DFT results

1. amorphous In-Ga-Zn oxide (In:Ga:Zn = 2:3:1), O atom (bonded to 2 In and 1 Ga; 3.23 Å from the defect) at interstitial H (charge -1; as a hydroxyl; nearest metals Zn at 2.4 Å, In at 2.5 Å, In at 2.5 Å, In at 2.6 Å and In at 2.9 Å): LAK on r2SCAN geometries (remark: such values missed their lab check; a learned potential made the glass; metals trap two of the electrons, and in HSE06 such forms are almost never as stable as charge +1; includes a lasting rearrangement of the glass) C_Q (e²qQ/h) of ¹⁷O 4.44 MHz
2. gas-phase reaction BiH2(OMe) → BiH3 + HCHO: CCSD(T)//PBE0-D3(BJ) (remark: not checked against measurements) ΔH^‡(298 K), single step 217.5 kJ mol⁻¹
3. gaseous Rh(hfac)(CO)2, hfac: hexafluoroacetylacetonate: PBE0-D3(BJ) center-to-ligand Rh-C distance 1.841 Å, center-to-ligand Rh-O distance 2.036 Å, net atomic charge of the central Rh (IAO analysis) 0.50 e, Bader atomic charge at the Rh centre 0.74 e
4. sapphire (aluminium oxide), chromium replacing aluminum (Cr_Al), total magnetic moment 4 μB for q = -1 and 5 μB for q = -2: r²SCAN (remark: such energies were too low in their lab check) vertical photoionization energy for electron emission from charge state -2 2.03 eV, Eem for hole capture at q = -2 (vertical, if radiative) 5.12 eV
5. gaseous PH2F, name: fluorophosphine: CCSD(T)//ωB97X-D3(BJ) IP_vert 10.69 eV
6. silicon carbide (P6₃mc), 1/3[21̄1̄0](0001) slip, shuffle-set slip: HSE06 on r2SCAN geometries (remark: not checked against measurements) unstable stacking energy, atoms relaxed only perpendicular to the fault plane 4326 mJ/m²
7. gallium(III) arsenide (F4̄3m), As_Ga at the Ga core of the 90° Shockley partial dislocation, Burgers vector 1/6⟨112⟩, line along ⟨110⟩, glide plane (111), core structure: glide set, with the double-period reconstruction, one defect per 16.0 Å of line: HSE06 on r2SCAN geometries (remark: not checked against measurements) thermodynamically stable defect charge state at the core, midgap Fermi level 2 e, lowest-formation-energy charge state in the bulk crystal, EF at midgap 1 e, +2/+1 charge-state transition energy in the bulk crystal, away from the dislocation, referenced to the bulk valence band edge 0.50 eV, +1/0 charge-state transition energy in the bulk crystal, away from the dislocation, referenced to the bulk valence band edge 0.86 eV
8. hydrogenated amorphous SiCN with 39 atomic percent hydrogen (simulated as Si₃₆N₂₂C₂₈H₅₄), reaction Si-H + NH3 → Si-NH2 + H2 of one molecule with one Si-H bond, single representative site, d(Si–H) = 1.47 Å, attacked Si coordination: 1 H + 3 N, leaving H coordination: 1 Si: transition-state theory on r2SCAN+rVV10 (remark: not checked against measurements; the glass is a bond-switching model; no tunnelling or back reaction) log₁₀(k0/s⁻¹) at 25 °C, with the zero-point term absorbed into the prefactor k0 12.7, log10 rate coefficient (s⁻¹, molecule already at the bond, 400 °C) -5.0, log10 per-bond rate (s⁻¹, equilibrated with 1 bar of gas, 400 °C) -7.1, log₁₀(k0/s⁻¹) at 400 °C, with the zero-point term absorbed into the prefactor k0 11.3, log10 rate coefficient (s⁻¹, molecule already at the bond, 900 °C) 1.5, log10 per-bond rate (s⁻¹, equilibrated with 1 bar of gas, 900 °C) -1.5
9. 2H-WSe₂:Nb (P63/mmc, 12.5% W-site substitution, [Nb] = 2.0×10²¹ cm⁻³), bulk layered material, ordered neutral dopants, lattice constants fixed at pristine r2SCAN+rVV10 values, SOC neglected: HSE06 on r2SCAN+rVV10 geometries (remark: not checked against measurements; the sampled k-points may miss some valleys) EV − EF (undoped host with the same number of holes in jellium) 0.478 eV
10. SiH₂F₂(ads) → SiHF₂(ads) + H(ads) on Si-terminated CoSi₂(111): harmonic transition-state theory on RPBE//rev-vdW-DF2 (remark: the saddle is mainly another motion than the bond's breaking) log10 of the rate constant of the forward reaction in s⁻¹ at 200 °C 7.0, log10 of the rate constant of the forward reaction in s⁻¹ at 300 °C 7.8, log10 of the rate constant of the forward reaction in s⁻¹ at 400 °C 8.4, log10 of the reverse rate coefficient in s⁻¹ per surface site at 300 °C, for unit coverages of the reacting species 2.4, log10 of the reaction probability per gas-surface collision at 300 °C -8.3
11. Nb2N (P-31m), Ru migration by the vacancy mechanism, on Nb's site, paired with a vacancy of Nb: r²SCAN (remark: not checked against measurements; a structure wasn't relaxed in its final electronic state) impurity–vacancy binding energy (positive if attractive) 0.53 eV
12. clean InAs (110), reaction Zn (adatom) + In (top layer) → Zn (top layer) + In (adatom) (an adatom's exchange into the top layer), periodic surface cell, 1.57 nm²: transition-state theory on rev-vdW-DF2//r2SCAN+rVV10 (remark: not checked against measurements) log10 of k in 1/s for the activated step at a temperature of 400 °C 6.0, log10 of k in 1/s for the activated step at a temperature of 550 °C 7.2, log10 of k in 1/s for the activated step at a temperature of 700 °C 8.0
13. one In atom filling a single Si vacancy 3.0 Å beneath the Co/Si-terminated (100) facet of CoSi: BEEF-vdW on rescaled rev-vdW-DF2 geometries (remark: the same calculation in rev-vdW-DF2 missed its lab check on pure metals) ΔE_seg (this site minus the equivalent site at 4.4 Å depth) -0.07 eV
14. molybdenite (molybdenum(IV) sulfide) (P6₃/mmc), iridium replacing molybdenum (Ir_Mo): HSE06 most positive thermodynamically stable charge state 1 e, lowest charge state that is stable -1 e
15. elementary step SiClF* → SiF* + Cl* on the Ru/Si-terminated (110) surface of RuSi in the CsCl structure type: rev-vdW-DF2 (remark: not checked against measurements) reaction energy with each species adsorbed separately 0.48 eV
16. surface of dried amorphous SiO₂, with exposed Si atoms under strain and 1.4 free OH per square nanometre, C atom (bonded to 2 C and N) of intact adsorbed aniline, adsorbed at an areal density of 0.69/nm²: PBEsol ΔSCF on r2SCAN+rVV10 geometries (remark: its lab check passed, but had no case like this; one small patch, and a learned potential made the glass; the surface is metastable, as it has a lower form) C 1s binding energy (referenced to the vacuum level of the adsorbate-free surface, calibrated to one measured line) 292.14 eV